First-principles data

Hf diffusion along the coincidence interface of Rh(111) with O-terminated α-quartz SiO2(0001), matched at 13:4 surface cells, rotated by 13.9°, SiO2 strained by -1.5% and -1.5% by DFT (PBEsol) (remark: the same calculation in r2SCAN missed its lab check; an idealized interface; metastable, as the host can rebuild around the defect) -> ΔE for moving the solute from its most stable bulk Rh site to the segregation site (negative = downhill) -2.41 eV
zincblende ZnS, substitutional Ag impurity at the Zn site (AgZn), ground-state configuration in each charge state by DD-r2SCAN (remark: not checked against measurements) -> relaxation volume of the defect with charge -1, electron chemical potential at the VBM 6.9 Å3, ΔV_rel (q = -1, EF = EC) -3.0 Å3, slope of defect formation energy vs. (001) biaxial tensile strain, charge state -1, Fermi level at VBM -28 meV/%, dE_f/dε (uniaxial stress ∥ [110], tensile ε > 0, q = -1, EF = E_VBM) -14 meV/%
Si₃H₈(ads) → SiH₃SiH₂(ads) + SiH₃(ads) on C54-TiSi₂(131), Si/Ti-terminated, Miller indices referred to axes a < b < c by r2SCAN+rVV10//rev-vdW-DF2 (remark: the same calculation in rev-vdW-DF2 missed its lab check; it probably has a faster way to split; only an estimate, as no saddle converged) -> barrier height from the adsorbed reactant to the transition state 0.26 eV, TS energy vs. gas-phase reactant -2.18 eV
monoclinic ZrO₂, substitutional Tc impurity at the Zr site (TcZr), total spin moment of 2 μB in the +1 charge state and 3 μB in the 0 charge state by HISS (remark: such values missed their lab check) -> structural relaxation energy of the q = +1 state from the atomic positions of the q = 0 state 1.39 eV, Huang–Rhys factor for lattice relaxation after the charge-state change 0 → +1, evaluated in charge state +1 32, energy of the effective phonon mode at charge +1, 1D configuration coordinate for the +1/0 transition 39 meV, structural relaxation energy of the q = 0 state from the atomic positions of the q = +1 state 1.74 eV, Huang–Rhys factor for lattice relaxation after the charge-state change +1 → 0, evaluated in charge state 0 54, energy of the effective phonon mode at charge 0, 1D configuration coordinate for the +1/0 transition 29 meV
reaction Ir(hfac)(CO)2* → Ir(CO)2* + hfac* on Ir(111) precovered with 5.6 NH per nm², 1.61 nm² cell, hfac: hexafluoroacetylacetonate by harmonic transition-state theory on optB88-vdW//rev-vdW-DF2 (remark: the same calculation in rev-vdW-DF2 missed its lab check on clean surfaces' barriers; the layer has a lower arrangement that the search missed; the barrier may be too high, as the path starts above the reactants' lowest state; counts from the reactant's rearranged layer; the top may be too high, as its layer is in a higher form than the reactant's; the search may have missed a lower arrangement of the layer; may be too fast, as any rise to the separated fragments isn't counted) -> log10(sr) at 300 °C, with sr the reactive sticking coefficient without blocking by the layer 0.0
bimolecular gas-phase abstraction step Br + Al(C₂H₅)₃ → Al(C₂H₄)(C₂H₅)₂ + HBr by transition-state theory with Eckart tunneling on PW6B95-D3(BJ)//ωB97X-D3(BJ) (remark: overstated, as the saddle lies below the reactants; the pair may be trapped as a complex) -> log10(k∞/cm³ molecule⁻¹ s⁻¹) at 100 °C -10.2, log10(k∞/cm³ molecule⁻¹ s⁻¹) at 200 °C -10.6, log10(k∞/cm³ molecule⁻¹ s⁻¹) at 300 °C -10.9, log10(k∞/cm³ molecule⁻¹ s⁻¹) at 400 °C -11.0
bixbyite Sc₂O₃, migration of the As interstitial, path: the lowest for long-range travel, charge -1 by DFT (PBEsol) (remark: not checked against measurements) -> lowest principal value of the elastic dipole difference, saddle point minus orientation-averaged ground state (positive = expansive) -4.6 eV, intermediate principal value of the saddle-point elastic dipole tensor relative to the orientation-averaged ground state (positive = expansive) 5.6 eV, max. principal value of the migration dipole tensor, transition state minus orientational average of the ground state (> 0 for expansion) 11.7 eV
HF attack on the germanium model cluster Ge(GeH₃)(OH)₂-GeH₃ with Ge–Ge bond rupture in aqueous solution, 4 added explicit waters, c(etchant) = 1 mol/L, associative path instead of the lowest path located by PBE0-D3(BJ)/SMD//B3LYP-D4 (remark: this method missed its lab check; the vibrations don't confirm a saddle; ωB97M-V's barriers for Ge and SiGe are far above those from measured etch rates) -> Gibbs energy of activation at 25 °C taken as the largest increase from the reactants or any preceding minimum 133.4 kJ/mol
cubic GaAs (F4̄3m), interstitial Zn at the perfect screw dislocation, Burgers vector 1/2⟨110⟩, line along ⟨110⟩, core structure: glide set, reconstructed with a double period, one defect per 16.0 Å of line by r2SCAN meta-GGA -> shortest interatomic distance from Zn in the bulk crystal (charge state +2) 2.51 Å, Löwdin charge of Zn in the bulk, charge state +2 1.40 e
Co interstitial in a-MgSiO₃, charge q = +1, average of all cells by r2SCAN meta-GGA (remark: a learned potential made the glass) -> Bader net charge qB of Co at the initial site of the migration path 0.74 e, total spin moment at the initial state (IS) of the hop 2 μB, NN distance of Co (initial state, IS, of the migration path) 1.87 Å, network deformation energy of the glass in the initial configuration of the diffusion hop 0.72 eV
m-HfO₂, Ta-Sn pair (TaHf–SnHf), total spin moment of 0 μB in the +1 charge state and 1 μB in the 0 charge state, with a metastable structure in the 0 charge state by HISS (remark: one charge is never the lowest (negative U); this method missed its lab check) -> (0/1+) charge transition level above the VBM 5.15 eV, (0/1+) charge transition level below the CBM 1.43 eV
OH-terminated SiO₂(101) (α-cristobalite, single silanols, 4.9 OH nm⁻²), etch step (*O)Si(CH3)3 + HF(g) + H2O(g) → *OH + H2O(g) + SiF(CH3)3(g) (HF breaking the last Si-O back bond, with H2O as the proton's relay), cell area 1.63 nm² by r2SCAN+rVV10 -> Si-F distance at the transition state (a bond that the reaction forms) 1.90 Å, O-H distance at the TS (shorter of the two bonds formed) 1.04 Å, O···H distance in the TS, longer of the two bonds that form 1.19 Å, fluorine–hydrogen separation in the transition state for the bond that breaks 1.39 Å, oxygen–hydrogen separation in the transition state for the bond that breaks 1.23 Å, silicon–oxygen separation in the transition state for the bond that breaks 1.86 Å